DFT results

ScGaAl₂S₆ in C2/c, no. 15 was studied in r2SCAN meta-GGA, where its average QTAIM atomic volume of Sc equals 10.1 Å³, its average QTAIM atomic volume of Ga equals 10.7 Å³, its average QTAIM atomic volume of Al equals 5.3 Å³ and its average QTAIM atomic volume of S equals 28.6 Å³.
Within r2SCAN meta-GGA, SrCu₂Sb₂ in I4/mmm, no. 139 is found to have an average QTAIM atomic volume of Sr of 20.1 Å³, an average QTAIM atomic volume of Cu of 16.4 Å³ and an average QTAIM atomic volume of Sb of 31.1 Å³.
Within r2SCAN meta-GGA, CaRhIrAs₂ in I4̄m2, no. 119 is found to have an average QTAIM atomic volume of Ca of 14.3 Å³, an average QTAIM atomic volume of Rh of 17.5 Å³, an average QTAIM atomic volume of Ir of 20.7 Å³ and an average QTAIM atomic volume of As of 20.7 Å³.
Sr₂GeSe₂S₂ in P2₁/m, no. 11 was studied in r2SCAN+rVV10, where its average QTAIM atomic volume of Sr equals 19.2 Å³, its average QTAIM atomic volume of Ge equals 13.3 Å³, its average QTAIM atomic volume of Se equals 36.7 Å³ and its average QTAIM atomic volume of S equals 29.0 Å³.